Q: What does r²SCAN give for hole self-trapping in ordered Mg$_{0.75}$Zn$_{0.25}$O in Pm-3m?
A: The trapping energy is 0.10 eV, the level above valence band is 1.09 eV and the distortion energy is 0.99 eV.

Task: estimate the r²SCAN result for a small electron polaron in tetragonal zirconium oxide.
Answer: trapping energy 0.13 eV, level below conduction band 0.91 eV and distortion energy 0.78 eV

Q: What does r²SCAN give for a self-trapped hole in SrSnO3 in Imma (remark: The perfect crystal gains by a distortion that a defect or a carrier set off in another calculation, so it is probably unstable at 0 K, and these numbers are for the undistorted form)?
A: The trapping energy is 0.40 eV, the level above valence band is 1.38 eV and the distortion energy is 0.98 eV.

Task: estimate the r2SCAN+rVV10 result for a small electron polaron in Cd$_{3}$S$_{2}$Se in Fdd2 (remark: no self-trapped carrier was found).
Answer: trapping energy 0.00 eV

Task: estimate the r²SCAN result for hole self-trapping in Cu$_{2}$GeS$_{2}$Se$_{2}$Zn in Pmn2$_{1}$ (remark: no self-trapped carrier was found).
Answer: trapping energy 0.00 eV

Task: estimate the r²SCAN result for hole self-trapping in cubic dimagnesium germanide (remark: no self-trapped carrier was found).
Answer: trapping energy 0.00 eV

Task: estimate the r²SCAN result for a self-trapped electron in KAg5S3 in P-62c (remark: no self-trapped carrier was found).
Answer: trapping energy 0.00 eV

Task: estimate the r²SCAN result for hole self-trapping in Mg$_{2}$SiO$_{4}$ (dimagnesium silicate) in Cmc2$_{1}$.
Answer: trapping energy 0.96 eV, level above valence band 2.49 eV, distortion energy 1.53 eV and hopping barrier 0.04 eV

Task: estimate the r²SCAN result for hole self-trapping in AsRhSb in P2$_{1}$/c (remark: no self-trapped carrier was found).
Answer: trapping energy 0.00 eV

Q: What does r²SCAN give for a self-trapped electron in Na2MgSi5O12 in P2/c (remark: the carrier may be free)?
A: The trapping energy is 0.61 eV, the level below conduction band is 3.89 eV, the distortion energy is 3.28 eV and the hopping barrier is 0.61 eV.

Task: estimate the r²SCAN result for hole self-trapping in chalcopyrite zinc tin nitride (remark: no self-trapped carrier was found).
Answer: trapping energy 0.00 eV

Q: What does r2SCAN+rVV10 give for a self-trapped hole in Na3SmBr6 in R-3?
A: The trapping energy is 0.85 eV, the level above valence band is 2.55 eV and the distortion energy is 1.70 eV.

Q: What does r²SCAN give for a small electron polaron in GaS$_{5}$ScSr$_{2}$ in Cmc2$_{1}$ (remark: no self-trapped carrier was found)?
A: The trapping energy is 0.00 eV.

Q: What does r²SCAN give for a self-trapped electron in Li7NbO6 in R3 (remark: The perfect crystal gains by a distortion that a defect or a carrier set off in another calculation, so it is probably unstable at 0 K, and these numbers are for the undistorted form)?
A: The trapping energy is 0.83 eV, the level below conduction band is 1.93 eV and the distortion energy is 1.10 eV.

Q: What does r²SCAN give for hole self-trapping in wolframite-type magnesium molybdate?
A: The trapping energy is 0.63 eV, the level above valence band is 1.81 eV, the distortion energy is 1.18 eV and the hopping barrier is 0.19 eV.

Task: estimate the r²SCAN result for hole self-trapping in edgarbaileyite (Hg$_{6}$O$_{7}$Si$_{2}$) (remark: no self-trapped carrier was found).
Answer: trapping energy 0.00 eV

Q: What does r²SCAN give for hole self-trapping in S$_{2}$SeZn$_{3}$ in Cc (remark: no self-trapped carrier was found)?
A: The trapping energy is 0.00 eV.

Task: estimate the r²SCAN result for a small electron polaron in LaMgO$_{6}$SrTa in Pc.
Answer: trapping energy 0.68 eV, level below conduction band 1.79 eV, distortion energy 1.11 eV and hopping barrier 0.30 eV

Q: What does r²SCAN give for a self-trapped hole in AgCd2AlO4 in I-42m?
A: The trapping energy is 0.47 eV, the level above valence band is 1.05 eV and the distortion energy is 0.58 eV.

Task: estimate the r2SCAN+rVV10 result for hole self-trapping in CsSe$_{3}$TmZn in Cmcm (remark: no self-trapped carrier was found).
Answer: trapping energy 0.00 eV

Q: What does r2SCAN+rVV10 give for a self-trapped electron in Ba3P2Se8 in P21/c (remark: no self-trapped carrier was found)?
A: The trapping energy is 0.00 eV.

Q: What does r²SCAN give for hole self-trapping in Ag$_{2}$BeGeS$_{4}$ in I-4 (remark: no self-trapped carrier was found)?
A: The trapping energy is 0.00 eV.

Q: What does r2SCAN+rVV10 give for a small electron polaron in BRbSe$_{3}$ in P2$_{1}$/c?
A: The trapping energy is 0.83 eV, the level below conduction band is 1.70 eV, the distortion energy is 0.87 eV and the hopping barrier is 0.37 eV.

Task: estimate the r²SCAN result for a self-trapped hole in CdZn4S5 in P3m1 (remark: no self-trapped carrier was found).
Answer: trapping energy 0.00 eV

Task: estimate the r²SCAN result for a small electron polaron in alpha-iron tetraphosphide (remark: no self-trapped carrier was found).
Answer: trapping energy 0.00 eV

Q: What does r²SCAN give for a small electron polaron in Ba$_{2}$LaNbO$_{6}$ in C2/m?
A: The trapping energy is 0.20 eV, the level below conduction band is 1.08 eV and the distortion energy is 0.88 eV.

Q: What does r²SCAN give for a small electron polaron in delafossite AgO$_{2}$Sc (remark: no self-trapped carrier was found)?
A: The trapping energy is 0.00 eV.

Task: estimate the r²SCAN result for a self-trapped hole in Zn2SeS in P-4m2 (remark: no self-trapped carrier was found).
Answer: trapping energy 0.00 eV

Task: estimate the r2SCAN+rVV10 result for a small electron polaron in ordered Hg$_{0.25}$Cd$_{0.75}$Te in I-42m (remark: no self-trapped carrier was found).
Answer: trapping energy 0.00 eV

Q: What does r²SCAN give for hole self-trapping in double perovskite La$_{2}$MgO$_{6}$Pt?
A: The trapping energy is 0.34 eV, the level above valence band is 0.99 eV, the distortion energy is 0.65 eV and the hopping barrier is 0.13 eV.

Q: What does r²SCAN give for a self-trapped hole in Sr3Ga3SbSi2O14 in P321?
A: The trapping energy is 1.07 eV, the level above valence band is 2.54 eV, the distortion energy is 1.47 eV and the hopping barrier is 0.48 eV.

Task: estimate the r²SCAN result for a small electron polaron in Al$_{4}$BaO$_{7}$ in Pnma (remark: no self-trapped carrier was found).
Answer: trapping energy 0.00 eV